Computed values

r2SCAN predicts that a Ga atom (bonded to 4 O at 1.84 to 1.86 Å) in Ga-Zn-O in the amorphous phase (Ga:Zn at. ratio 1:1) (defect-free, melt-quenched sample 6) (remark: such values missed their lab check; a learned potential made the glass) has a quadrupole coupling C_Q of ⁷¹Ga of 13.1 MHz and a field-gradient asymmetry η of 0.45. r2SCAN gives a Ga atom (bonded to 5 O; 3.97 Å from the defect) at an O vacancy (charge 0; the missing O was bonded to 2 In and 2 Ga; nearest metals Ga at 1.6 Å, In at 2.0 Å, In at 2.2 Å, Ga at 2.2 Å and Zn at 3.5 Å) in amorphous In-Ga-Zn-O (In:Ga:Zn = 2:3:1) (remark: such values missed their lab check; a learned potential made the glass) a quadrupole coupling C_Q of ⁷¹Ga of 17.7 MHz and a field-gradient asymmetry η of 0.38. LAK on r2SCAN geometries predicts that a Ga atom (bonded to 4 O; 3.95 Å from the defect) at an O vacancy holding one H (charge +1; as H on metal; the missing O was bonded to 1 In, 1 Ga and 1 Zn; nearest metals Zn at 1.8 Å, In at 2.0 Å, Ga at 2.5 Å, Ga at 3.3 Å and In at 3.7 Å) in amorphous InGaZnO$_4$ generated with a cooling rate of 3 K/ps (remark: such values missed their lab check; a learned potential made the glass) has a quadrupole coupling C_Q of ⁷¹Ga of -21.0 MHz. LAK on r2SCAN geometries predicts that a Ga atom (bonded to 4 O; 3.85 Å from the defect) at interstitial H (charge -1; as H on metal; nearest metals Zn at 1.6 Å, Zn at 1.7 Å, Zn at 2.9 Å, Zn at 3.1 Å and Zn at 3.2 Å) in amorphous In-Ga-Zn oxide (In:Ga:Zn = 1:3:6) (remark: such values missed their lab check; a learned potential made the glass; usually not the lowest form at this charge; includes a lasting rearrangement of the glass) has a quadrupole coupling C_Q of ⁷¹Ga of 5.2 MHz. LAK on r2SCAN geometries predicts that a Ga atom (bonded to 4 O; 3.44 Å from the defect) at an O vacancy holding one H (charge -1; as H on metal; the missing O was bonded to 4 In; nearest metals In at 1.8 Å, In at 2.1 Å, In at 2.5 Å, In at 2.5 Å and Ga at 3.4 Å) in amorphous In-Ga-Zn-O (In:Ga:Zn = 4:1:1) (remark: such values missed their lab check; a learned potential made the glass; it may ionize in a larger cell; metals trap two of the electrons, and in HSE06 such forms are almost never as stable as charge +1) has a quadrupole coupling C_Q of ⁷¹Ga of 10.7 MHz. r2SCAN gives a Ga atom (bonded to 5 O at 1.84 to 2.06 Å) in In-Ga-O in the amorphous phase (In:Ga at. ratio 2:1) (defect-free, melt-quenched sample 6) (remark: such values missed their lab check; a learned potential made the glass) a quadrupole coupling C_Q of ⁷¹Ga of 13.5 MHz and a field-gradient asymmetry η of 0.42. r2SCAN gives a Ga atom (bonded to 4 O; 2.97 Å from the defect) at an O vacancy (charge +2; the missing O was bonded to 2 Ga and 1 Zn; nearest metals Zn at 2.6 Å, Ga at 2.9 Å, Ga at 3.0 Å, Zn at 3.1 Å and Zn at 3.2 Å) in amorphous In-Ga-Zn-O (In:Ga:Zn = 1:1:2) (remark: such values missed their lab check; a learned potential made the glass; includes a lasting rearrangement of the glass) a quadrupole coupling C_Q of ⁷¹Ga of 23.7 MHz and a field-gradient asymmetry η of 0.12. LAK on r2SCAN geometries gives a Ga atom (bonded to 4 O; 2.31 Å from the defect) at interstitial H (charge -1; as H on metal; nearest metals In at 1.9 Å, In at 2.1 Å, Ga at 2.3 Å, Ga at 2.6 Å and In at 2.8 Å) in amorphous In-Ga-Zn oxide (In:Ga:Zn = 10:1:1) (remark: such values missed their lab check; a learned potential made the glass; usually not the lowest form at this charge) a quadrupole coupling C_Q of ⁷¹Ga of 14.7 MHz. LAK on r2SCAN geometries predicts that a Ga atom (bonded to 4 O; 2.54 Å from the defect) at an O vacancy (charge +2; the missing O was bonded to 2 In, 1 Ga and 1 Zn; nearest metals In at 2.1 Å, Zn at 2.3 Å, Ga at 2.5 Å, In at 2.7 Å and In at 3.4 Å) in amorphous In-Ga-Zn-O (In:Ga:Zn = 4:2:3) (remark: such values missed their lab check; a learned potential made the glass) has a quadrupole coupling C_Q of ⁷¹Ga of -28.1 MHz. LAK on r2SCAN geometries predicts that a Ga atom (bonded to 4 O; 3.26 Å from the defect) at an O vacancy holding two H (charge +2; as one H on metal and a hydroxyl; the missing O was bonded to 2 Ga and 1 Zn; nearest metals Ga at 1.8 Å, Ga at 1.9 Å, Zn at 3.2 Å, Ga at 3.4 Å and Ga at 3.5 Å) in Ga-Zn-O in the amorphous phase (Ga:Zn at. ratio 2:1) (remark: such values missed their lab check; a learned potential made the glass) has a quadrupole coupling C_Q of ⁷¹Ga of -12.9 MHz. HSE06 on r2SCAN geometries predicts that a Ga atom (bonded to 4 O at 1.85 to 1.91 Å) (the lower in coupling of 2 such) in amorphous In-Ga-Zn-O (In:Ga:Zn = 1:2:1) (defect-free, melt-quenched sample 5) (remark: such values missed their lab check; a learned potential made the glass) has a quadrupole coupling C_Q of ⁷¹Ga of 20.9 MHz. HSE06 on r2SCAN geometries predicts that a Ga atom (bonded to 4 O; 2.87 Å from the defect) at interstitial H (charge -1; as a hydroxyl; nearest metals Ga at 2.4 Å, Ga at 2.6 Å, In at 2.7 Å, Ga at 2.9 Å and In at 2.9 Å) in In-Ga-O in the amorphous phase (In:Ga at. ratio 1:2) (remark: such values missed their lab check; a learned potential made the glass; metals trap two of the electrons, and in HSE06 such forms are almost never as stable as charge +1; includes a lasting rearrangement of the glass; the sign means little, as η is near 1) has a quadrupole coupling C_Q of ⁷¹Ga of -12.4 MHz. r2SCAN gives a Ga atom (bonded to 4 O at 1.80 to 1.86 Å) in In-Ga-O in the amorphous phase (In:Ga at. ratio 1:5) (defect-free, melt-quenched sample 3) (remark: such values missed their lab check; a learned potential made the glass) a quadrupole coupling C_Q of ⁷¹Ga of 10.0 MHz and a field-gradient asymmetry η of 0.55. LAK on r2SCAN geometries gives a Ga atom (with a share of the trapped electrons; neighbours O at 1.86, 1.86 and 1.95 Å; nearest metal In at 2.59 Å; 3.9 Å from the defect) at interstitial H (charge -1; as a hydroxyl; nearest metals Ga at 2.5 Å, Zn at 2.5 Å, Ga at 2.5 Å, Ga at 2.5 Å and Ga at 2.7 Å) in amorphous In-Ga-Zn-O (In:Ga:Zn = 1:4:1) (remark: such values missed their lab check; a learned potential made the glass; metals trap two of the electrons, and in HSE06 such forms are almost never as stable as charge +1; includes a lasting rearrangement of the glass; the sign means little, as η is near 1) a quadrupole coupling C_Q of ⁷¹Ga of 25.6 MHz and a field-gradient asymmetry η of 0.93. r2SCAN predicts that a Ga atom (bonded to 5 O at 1.85 to 2.12 Å) in amorphous In-Ga oxide (In:Ga = 1:1) (defect-free, quenched sample 6) (remark: such values missed their lab check; a learned potential made the glass) has a quadrupole coupling C_Q of ⁷¹Ga of -29.7 MHz and a field-gradient asymmetry η of 0.60. LAK on r2SCAN geometries gives a Ga atom (bonded to 4 O; to 5 O without the defect; 2.12 Å from the defect) at an O vacancy with one H 3.9 Å away (charge +1; as H on metal; the missing O was bonded to 3 Ga; the metals nearest to the vacant site are Ga at 1.8 Å, Ga at 2.1 Å, Ga at 2.4 Å, Ga at 2.9 Å and Ga at 3.2 Å) in Ga-Zn-O in the amorphous phase (Ga:Zn at. ratio 5:1) (remark: such values missed their lab check; a learned potential made the glass) a quadrupole coupling C_Q of ⁷¹Ga of 29.3 MHz. r2SCAN predicts that a Ga atom (bonded to 6 O; 3.13 Å from the defect) at an O vacancy (charge +2; the missing O was bonded to 3 Ga; nearest metals Ga at 2.1 Å, Ga at 2.1 Å, Ga at 2.2 Å, Ga at 3.1 Å and Ga at 3.1 Å) in amorphous Ga$_2$O$_3$ (remark: such values missed their lab check; a learned potential made the glass) has a quadrupole coupling C_Q of ⁷¹Ga of 10.3 MHz and a field-gradient asymmetry η of 0.31. r2SCAN gives a Ga atom (bonded to 5 O at 1.84 to 2.13 Å) in amorphous In-Ga-Zn oxide (In:Ga:Zn = 3:2:1) (defect-free, quenched sample 3) (remark: such values missed their lab check; a learned potential made the glass) a quadrupole coupling C_Q of ⁷¹Ga of -25.4 MHz and a field-gradient asymmetry η of 0.28. LAK on r2SCAN geometries predicts that a Ga atom (bonded to 4 O; 2.58 Å from the defect) at interstitial H (charge -1; as a hydroxyl; nearest metals Ga at 2.3 Å, In at 2.4 Å, Ga at 2.6 Å, In at 2.6 Å and In at 3.4 Å) in In-Ga-O in the amorphous phase (In:Ga at. ratio 3:1) (remark: such values missed their lab check; a learned potential made the glass; it may ionize in a larger cell; metals trap two of the electrons, and in HSE06 such forms are almost never as stable as charge +1) has a quadrupole coupling C_Q of ⁷¹Ga of -15.6 MHz. r2SCAN predicts that a Ga atom (bonded to 4 O; 3.62 Å from the defect) at interstitial H (charge +1; as a hydroxyl; nearest metals In at 2.5 Å, In at 2.7 Å, In at 2.8 Å, Zn at 2.9 Å and Zn at 3.1 Å) in amorphous In-Ga-Zn-O (In:Ga:Zn = 2:1:3) (remark: such values missed their lab check; a learned potential made the glass) has a quadrupole coupling C_Q of ⁷¹Ga of 12.5 MHz and a field-gradient asymmetry η of 0.57.